[HSE06] ZrTiSn [P4/nmm], Ta substituting for Zr, 1 in 8: density of states within about 0.4 eV of the Fermi level = 0.676 states/eV per atom
[M06-SX] InZnPd2 [Fm-3m, cubic]: density of states within about 0.4 eV of the Fermi level = 0.238 states/eV per atom
[r2SCAN+SOC] CuAl7 [Cm], Pb substituting for Al (next to 8 Al and 4 Cu), 1 in 42: density of states within about 0.4 eV of the Fermi level = 0.338 states/eV per atom
[LDA] InAg3Mg2 [Cmmm, orthorhombic], neutral interstitial H atom (H_i), 36-atom cell: density of states within about 0.4 eV of the Fermi level = 0.222 states/eV per atom
[LDA] famatinite (Cu3SbS4), I-for-S substitution (I_S), 1 in 16: density of states within about 0.4 eV of the Fermi level = 0.347 states/eV per atom
[r2SCAN+SOC] SnInNi3S2 [R-3m, rhombohedral]: density of states within about 0.4 eV of the Fermi level = 0.440 states/eV per atom
[r2SCAN+D3(BJ)+SOC] ZrPt3TeSe7 [P3m1, trigonal], S-for-Se substitution (S_Se) (site 7 of 7), 1 in 21 (remark: doubtful: the average over energy may be far from the value at the Fermi level itself, and can even change the other way): density of states within about 0.4 eV of the Fermi level = 0.226 states/eV per atom
[PBEsol] AlCoIrTi [F-43m, cubic], Pt-for-Ir substitution (Pt_Ir), 1 in 8: density of states within about 0.4 eV of the Fermi level = 0.564 states/eV per atom, net spin moment of the cell = 8.765 μB, largest spin moment on one atom = 1.000 μB
[PBEsol] Ba3ScTi2O9 [P-3m1], Zr substituting for Ti, 1 in 4: density of states within about 0.4 eV of the Fermi level = 0.565 states/eV per atom, spin polarisation near the Fermi level = -12.69 %, net spin moment of the cell = 0.985 μB, largest spin moment on one atom = 0.106 μB
[TASK] Ca2InGa3Al4 [P-4m2]: density of states within about 0.4 eV of the Fermi level = 0.188 states/eV per atom
[PBEsol] Ir2TaZr [P4/mmm, tetragonal], Au-for-Ir substitution (Au_Ir), 1 in 16: density of states within about 0.4 eV of the Fermi level = 0.752 states/eV per atom
[HSE06] Sn4Ni2Pd [P-1, triclinic]: density of states within about 0.4 eV of the Fermi level = 0.304 states/eV per atom
[HISS] InPt2Ba [P63/mmc, hexagonal], Sr-for-Ba substitution (Sr_Ba), 1 in 8 (remark: doubtful): density of states within about 0.4 eV of the Fermi level = 0.303 states/eV per atom
[HSE06] InAl5N5P [P3m1]: density of states within about 0.4 eV of the Fermi level = 0.037 states/eV per atom
[PBEsol] TiHf2NbC4 [P2/m], neutral Hf-on-Nb antisite, 32-atom cell: density of states within about 0.4 eV of the Fermi level = 0.214 states/eV per atom
[r2SCAN+rVV10] AuSb4Te7 [P-3m1], Pb substituting for Sb (site 2 of 2), 1 in 12: density of states within about 0.4 eV of the Fermi level = 0.383 states/eV per atom
[vdW-DF3-opt1] In3CuAu12 [Amm2, orthorhombic]: density of states within about 0.4 eV of the Fermi level = 0.313 states/eV per atom
[r2SCAN] TcLiF6 [Fm-3m, cubic], neutral vacancy on the Tc sublattice (V_Tc), 32-atom cell: density of states within about 0.4 eV of the Fermi level = 1.407 states/eV per atom
[HSE06] Zn10Ni2Sc [P-1, triclinic], neutral vacancy on the Zn sublattice (V_Zn) (site 5 of 6), 26-atom cell: density of states within about 0.4 eV of the Fermi level = 0.324 states/eV per atom
[r2SCAN] W15Li [R-3m, rhombohedral], close pair: density of states within about 0.4 eV of the Fermi level = 0.459 states/eV per atom
[WC] RhMn3La2P4 [P-4m2, tetragonal]: density of states within about 0.4 eV of the Fermi level = 0.805 states/eV per atom
[r2SCAN+rVV10] SnW2Te3SSe2, two-dimensional structure (remark: doubtful): density of states within about 0.4 eV of the Fermi level = 0.319 states/eV per atom
[vdW-DF2] Zn2Ca2Sr [C2/m, monoclinic], Ba-for-Sr substitution (Ba_Sr), 1 in 5: density of states within about 0.4 eV of the Fermi level = 0.875 states/eV per atom
[r2SCAN] Cu3Ni4Co [P2/m, monoclinic]: density of states within about 0.4 eV of the Fermi level = 0.987 states/eV per atom, spin polarisation near the Fermi level = -60.60 %, largest spin moment on one atom = 2.059 μB
[HSE03] Sn3Lu5O [Fmmm, orthorhombic]: density of states within about 0.4 eV of the Fermi level = 0.498 states/eV per atom
[MS1] ordered Sc4FeIn0.5Ga2.5 [I4/mmm, tetragonal]: density of states within about 0.4 eV of the Fermi level = 0.402 states/eV per atom
[r2SCAN] Ga3Au4La [P4/mmm, tetragonal], Pb-for-Ga substitution (Pb_Ga) (5-fold site), 1 in 12: density of states within about 0.4 eV of the Fermi level = 0.408 states/eV per atom
[BEEF-vdW] AlTa3C2 MAX phase: density of states within about 0.4 eV of the Fermi level = 0.194 states/eV per atom
[r2SCAN+rVV10] IrTaSi [Pnma, orthorhombic], Mo-for-Ta substitution (Mo_Ta), 1 in 8: density of states within about 0.4 eV of the Fermi level = 0.324 states/eV per atom
[r2SCAN] Sc2PBi [R-3m, rhombohedral]: density of states within about 0.4 eV of the Fermi level = 0.331 states/eV per atom
[HSE06] ZrCo2Si2 [I4/mmm, tetragonal], Pt-for-Co substitution (Pt_Co), 1 in 10: density of states within about 0.4 eV of the Fermi level = 0.300 states/eV per atom
[LDA] ZnCu2O4 [R3m, rhombohedral], neutral vacancy on the Cu sublattice (V_Cu) (6-fold site), 28-atom cell: density of states within about 0.4 eV of the Fermi level = 0.769 states/eV per atom